Simulation summary

According to r2SCAN+rVV10, Pb2BrClF2 (space group #129) has a magnetic moment of 0.00 Bohr magnetons per atom.
At the r2SCAN level, VFe3Al2 (space group #65) shows a V/N of 12.0 A^3/atom.